MACE-MPA-0 (machine-learned potential) gives a neutral Ir vacancy defect in cubic BaIr2 in P4332, no. 212 (supercell size: 24 atoms, chemical potential limit: Ir-rich) a defect formation enthalpy ΔHf of 1.33 eV.

r²SCAN gives tetragonal AlBa2OSr in P4/mmm, no. 123 a bulk elastic modulus of 37 GPa.

PBEsol predicts that SrMn2Sb2 in P-3m1 has a theoretical HOMO-LUMO gap of 0.000 eV.

LDA predicts that a neutral Se antisite on the Pt site in trigonal PtSe4Sn in P-3m1, no. 164 (supercell of 24 atoms) has a density of states within about 0.4 eV of the Fermi energy of 0.260 states/eV per atom.

PBEsol gives a neutral Mo vacancy defect in β-Mn-type Co2Mo3N (supercell of 24 atoms) a density of states within about 0.4 eV of the Fermi energy of 0.994 states/eV per atom, a spin polarisation near the Fermi level of -25.65 %, a total spin magnetic moment of the cell of 7.314 μB and a max. atomic spin moment ms of 1.252 μB.

r²SCAN predicts that a (010) slab of monoclinic Ag2GeHgS3Te in Cm, no. 8 (4.0 Å thick layer) has a surface energy per unit area of 0.37 J/m2.

PBEsol gives a (001) slab of tetragonal C5Hf4Zr in I4/m, no. 87 (9.2 Å thick layer) a work function Φ of 4.01 eV.

HSE06 predicts that a neutral Ca vacancy defect in hexagonal Ca3O5Si in P63mc, no. 186 (supercell of 36 atoms) has an avg. 1NN radial relaxation around the defect (+ outward, − inward) of 0.199 Å and a max. displacement of host atoms of 0.505 Å.

r²SCAN predicts that a neutral Hf antisite on the Sb site in half-Heusler HfRuSb (supercell of 24 atoms) has a density of states within about 0.4 eV of the Fermi energy of 0.799 states/eV per atom.

r2SCAN+D3(BJ)-ATM gives a neutral Hf vacancy defect in monoclinic HfO7Sc2Si in Cm, no. 8 (44 atoms per supercell, pure elements as reference) a defect formation enthalpy ΔHf of 17.26 eV.

HSE06 predicts that Sn on the Sb site (site 2 of 5) in orthorhombic As3Ga4In4Sb5 in Pmm2, no. 25 (sublattice concentration 1/10) (remark: doubtful: it includes the strain energy of another functional's geometry) has a ΔE_sub of 0.88 eV.

v2-sregTM gives a sheet of Mn2SnS6 in C2/m (1 layer) a max. atomic spin moment ms of 2.955 μB.

r2SCAN+D3(BJ)-ATM+SOC predicts that a (11-20) slab of trigonal BaP2Pt2Y in P-3m1, no. 164 (4.1 Å thick layer) has a theoretical bandgap energy of 0.00 eV.

SG4 gives rhombohedral Al7In6 in R-3m, no. 166 a density of states within about 0.4 eV of the Fermi energy of 0.426 states/eV per atom.

HISS predicts that a (110) slab of monoclinic Ga2O7V2 in C2/m, no. 12 (14.6 Å thick layer) (remark: doubtful: it includes the strain energy of another functional's geometry) has a surface energy per unit area of 0.14 J/m2.

r2SCAN0 gives Bi on the Mo site in tetragonal HfMoO4 in I41/amd, no. 141 (sublattice concentration 1/4) a theoretical largest energy gap near the Fermi level of 2.452 eV, a theoretical HOMO-LUMO gap of 0.000 eV, a total spin magnetic moment of the cell of 5 μB and a max. atomic spin moment ms of 1.369 μB.

r²SCAN predicts that a (100) slab of tetragonal Fe2Ge in I4/mmm, no. 139 (7.6 Å thick layer) has a work function Φ of 4.06 eV.

vdW-DF predicts that a (110) slab of tetragonal PtSc2Sn in P4/mmm, no. 123 (6.9 Å thick layer) (remark: doubtful: it includes the strain energy of another functional's geometry) has a surface energy per unit area of 0.88 J/m2.

PBEsol predicts that Ca3Zn5Ru2O12 in R32 has a net magnetization of 0.18 μB per atom.

HSE06 predicts that the (101) surface of CuSn4 in P4/nbm (4.3 Å film) has a density of states within about 0.2 eV of the Fermi energy of 0.349 states/eV per atom.

SevenNet-l3i5 (machine-learned potential) predicts that Cs4PtO4 in I4/m has an atomic volume of 26.3 Å3/atom.

vdW-DF-cx predicts that Ir on the Li site (3-fold site) in anticotunnite Li2O (doped with 6.25% iridium) has a theoretical largest energy gap near the Fermi level of 2.157 eV and a theoretical HOMO-LUMO gap of 2.157 eV. Experimentally, undoped Li2O (Fm-3m) has a band gap of 8.0 eV (single crystal).

PBEsol gives a neutral Ca vacancy defect in monoclinic CaGe2MgRh2 in C2/m, no. 12 (24 atoms per supercell, pure elements as reference) a defect formation enthalpy ΔHf of 3.46 eV.

r²SCAN predicts that a (11-20) slab of trigonal AlVW in P3m1, no. 156 (8.7 Å thick layer) has a mean distance to the closest neighbouring atom of 2.558 Å, an extent of the slab's atomic coordinates along the surface normal of 6.600 Å and a shortest interatomic contact of 2.481 Å.